With r2SCAN-D4/SMD//B3LYP-D4 with no outer waters, we obtain for the binding of the C2H2N3⁻ anion to [Ni(H2O)6]²⁺ yielding [Ni(C2H2N3)(H2O)5]⁺ + H2O in water (ligand, in any protonation state: 1,2,3-triazole) (remark: the same calculation in ωB97M-V/SMD missed its lab check; the method's mean absolute error on like measurements is 8.8 log units) a log10 of the binding constant at 25 °C of 11.8.
With ωB97M-V/SMD//B3LYP-D4 with no outer waters, we obtain for the aqueous equilibrium [Cu(H2O)4]⁺ + HS⁻ ⇌ [Cu(HS)(H2O)] + 3 H2O (ligand, in any protonation state: sulfide) (remark: this method missed its lab check; the method's mean absolute error on like measurements is 8.1 log units) a log10 of the binding constant at 25 °C of 19.4 and a standard Gibbs energy of reaction at 25 °C of -110.9 kJ/mol.
With ωB97M-V/SMD//B3LYP-D4 with no outer waters, we obtain for NH3 binding to [Co(NH3)5(H2O)]³⁺ in water (giving [Co(NH3)6]³⁺ + H2O) (remark: this method missed its lab check; the method's mean absolute error on like measurements is 8.1 log units) a log10 of the binding constant at 25 °C of 8.1 and a standard Gibbs energy of reaction at 25 °C of -46.0 kJ/mol.
With PBE0-D3(BJ)/SMD//B3LYP-D4 with no outer waters, we obtain for the aqueous-phase ligand exchange between [VF5(H2O)] and F⁻ yielding [VF6]⁻ + H2O (remark: the same calculation in ωB97M-V/SMD missed its lab check; the method's mean absolute error on like measurements is 8.8 log units) a log10 of the binding constant at 25 °C of 24.2.
Calculations on the formation of [Zn(C5H7O2)(H2O)4]⁺ from [Zn(H2O)6]²⁺ and C5H7O2⁻ with release of 2 H2O in aqueous solution (ligand, in any protonation state: acetylacetonate) with DLPNO-CCSD(T)/CBS//B3LYP-D4 plus ωB97M-V/SMD solvation with no outer waters (remark: the same calculation in ωB97M-V/SMD missed its lab check; the method's mean absolute error on like measurements is 9.5 log units) yield a log10 of the binding constant at 25 °C of 14.4.
Calculations on the formation of [MoCl6]²⁻ from [MoCl5(H2O)]⁻ and Cl⁻ with loss of H2O in aqueous solution with r2SCAN-D4/SMD//B3LYP-D4 with 12 explicit outer waters (remark: the same calculation in ωB97M-V/SMD missed its lab check; the method's mean absolute error on like measurements is 1.9 log units; a species may have a lower form) yield a log10 of the binding constant at 25 °C of -6.8.
With r2SCAN-D4/SMD//B3LYP-D4 with 12 explicit outer waters, we obtain for the aqueous equilibrium [Ti(H2O)7]⁴⁺ + Cl⁻ ⇌ [TiCl(H2O)5]³⁺ + 2 H2O (remark: the same calculation in ωB97M-V/SMD missed its lab check; the method's mean absolute error on like measurements is 1.9 log units) a log10 of the binding constant at 25 °C of 7.5.
With r2SCAN-D4/SMD//B3LYP-D4 with 12 explicit outer waters, we obtain for the aqueous equilibrium [Pd(NH3)2(H2O)2]²⁺ + NH3 ⇌ [Pd(NH3)3(H2O)]²⁺ + H2O (remark: the same calculation in ωB97M-V/SMD missed its lab check; the method's mean absolute error on like measurements is 1.9 log units) a log10 of the binding constant at 25 °C of 10.2.
Calculations on the stepwise complex formation reaction [VO(H2O)5]²⁺ + Cl⁻ ⇌ [VOCl(H2O)4]⁺ + H2O in aqueous medium with ωB97M-V/C-PCM//B3LYP-D4 with no outer waters (remark: the same calculation in ωB97M-V/SMD missed its lab check) yield a log10 of the binding constant at 25 °C of 10.0.
With r2SCAN-D4/SMD//B3LYP-D4 with 12 explicit outer waters, we obtain for F⁻ binding to [In(H2O)6]³⁺ in water to give [InF(H2O)5]²⁺ and H2O (remark: the same calculation in ωB97M-V/SMD missed its lab check; the method's mean absolute error on like measurements is 1.9 log units) a log10 of the binding constant at 25 °C of 5.2.
With LC-ωPBE-D3(BJ)/SMD//B3LYP-D4 with no outer waters, we obtain for the reaction [Y(H2O)8]³⁺ + C3H2O4²⁻ ⇌ [Y(C3H2O4)(H2O)5]⁺ + 3 H2O in aqueous solution (ligand, in any protonation state: malonate) (remark: the same calculation in ωB97M-V/SMD missed its lab check; the method's mean absolute error on like measurements is 8.8 log units) a log10 of the binding constant at 25 °C of 15.9.
With r2SCAN-D4/SMD//B3LYP-D4 with no outer waters, we obtain for [Ru(H2O)6]³⁺(aq) + C2H2N3⁻(aq) ⇌ [Ru(C2H3N3)(OH)(H2O)4]²⁺(aq) + H2O (ligand, in any protonation state: 1,2,4-triazole) (remark: the same calculation in ωB97M-V/SMD missed its lab check; the method's mean absolute error on like measurements is 8.8 log units) a log10 of the binding constant at 25 °C of 32.4.
Calculations on [Co(H2O)6]²⁺ + C2H6O2 = [Co(C2H6O2)(H2O)4]²⁺ + 2 H2O (aqueous) (ligand, in any protonation state: ethylene glycol) with PBE0-D3(BJ)/SMD//B3LYP-D4 with no outer waters (remark: the same calculation in ωB97M-V/SMD missed its lab check; the method's mean absolute error on like measurements is 8.8 log units) yield a log10 of the binding constant at 25 °C of 0.4.
With DLPNO-CCSD(T)/CBS//B3LYP-D4 plus ωB97M-V/SMD solvation with no outer waters, we obtain for [Ga(H2O)6]3+ + C2H4NO2- = [Ga(C2H4NO2)(H2O)4]2+ + 2 H2O (aqueous) (ligand, in any protonation state: glycinate) (remark: the same calculation in ωB97M-V/SMD missed its lab check; the method's mean absolute error on like measurements is 9.5 log units) a log10 of the binding constant at 25 °C of 24.3.
Calculations on the formation of [TiF6]²⁻ from [TiF5(H2O)]⁻ and F⁻ with loss of H2O in aqueous solution with ωB97M-V/SMD//B3LYP-D4 with no outer waters (remark: this method missed its lab check; the method's mean absolute error on like measurements is 8.1 log units) yield a log10 of the binding constant at 25 °C of 15.0 and a standard Gibbs energy of reaction at 25 °C of -85.9 kJ/mol.
Calculations on the aqueous equilibrium [Au(H2O)4]³⁺ + C3H3N2⁻ ⇌ [Au(C3H4N2)(OH)(H2O)2]²⁺ + H2O (ligand, in any protonation state: imidazole) with LC-ωPBE-D3(BJ)/SMD//B3LYP-D4 with no outer waters (remark: the same calculation in ωB97M-V/SMD missed its lab check; the method's mean absolute error on like measurements is 8.8 log units) yield a log10 of the binding constant at 25 °C of 57.1.
With r2SCAN-D4/SMD//B3LYP-D4 with no outer waters, we obtain for the formation of [Ga(C2H4NO2)2(H2O)2]⁺ from [Ga(C2H4NO2)(H2O)4]²⁺ and C2H4NO2⁻ with release of 2 H2O in aqueous solution (ligand, in any protonation state: glycinate) (remark: the same calculation in ωB97M-V/SMD missed its lab check; the method's mean absolute error on like measurements is 8.8 log units) a log10 of the binding constant at 25 °C of 19.6.
Calculations on ligand substitution in water ([In(C2O4)(H2O)4]⁺ + C2O4²⁻ ⇄ [In(C2O4)2(H2O)2]⁻ + 2 H2O) (ligand, in any protonation state: oxalate) with PBE0-D3(BJ)/SMD//B3LYP-D4 with no outer waters (remark: the same calculation in ωB97M-V/SMD missed its lab check; the method's mean absolute error on like measurements is 8.8 log units) yield a log10 of the binding constant at 25 °C of 17.2.
Calculations on the aqueous equilibrium [Ce(H2O)8]³⁺ + NO3⁻ ⇌ [Ce(NO3)(H2O)8]²⁺ (ligand, in any protonation state: nitrate) with PBE0-D3(BJ)/SMD//B3LYP-D4 with no outer waters (remark: the same calculation in ωB97M-V/SMD missed its lab check; the method's mean absolute error on like measurements is 8.8 log units) yield a log10 of the binding constant at 25 °C of 0.0.
Calculations on the aqueous equilibrium [MoF(H2O)5]²⁺ + F⁻ ⇌ [MoF2(H2O)4]⁺ + H2O with ωB97M-V/C-PCM//B3LYP-D4 with no outer waters (remark: the same calculation in ωB97M-V/SMD missed its lab check) yield a log10 of the binding constant at 25 °C of 23.4.
Calculations on the reaction [Fe(H2O)6]³⁺ + C3H5NO2S²⁻ ⇌ [Fe(C3H5NO2S)(H2O)3]⁺ + 3 H2O in aqueous solution (ligand, in any protonation state: L-cysteinate) with ωB97M-V/C-PCM//B3LYP-D4 with no outer waters (remark: the same calculation in ωB97M-V/SMD missed its lab check; a ligand is largely a radical, so the oxidation state is only formal) yield a log10 of the binding constant at 25 °C of 54.5.
With PBE0-D3(BJ)/SMD//B3LYP-D4 with no outer waters, we obtain for the aqueous equilibrium [Mg(H2O)6]²⁺ + NO3⁻ ⇌ [Mg(NO3)(H2O)5]⁺ + H2O (ligand, in any protonation state: nitrate) (remark: the same calculation in ωB97M-V/SMD missed its lab check; the method's mean absolute error on like measurements is 8.8 log units) a log10 of the binding constant at 25 °C of 0.5.
Calculations on the aqueous equilibrium [Cu(H2O)4]⁺ + C2H4N4 ⇌ [Cu(C2H4N4)(H2O)2]⁺ + 2 H2O (ligand, in any protonation state: 3-amino-1,2,4-triazole) with ωB97M-V/C-PCM//B3LYP-D4 with no outer waters (remark: the same calculation in ωB97M-V/SMD missed its lab check) yield a log10 of the binding constant at 25 °C of 6.9.
Calculations on the aqueous equilibrium [Hf(H2O)8]⁴⁺ + F⁻ ⇌ [HfF(H2O)7]³⁺ + H2O with DLPNO-CCSD(T)/CBS//B3LYP-D4 plus ωB97M-V/SMD solvation with no outer waters (remark: the same calculation in ωB97M-V/SMD missed its lab check; the method's mean absolute error on like measurements is 9.5 log units) yield a log10 of the binding constant at 25 °C of 30.4.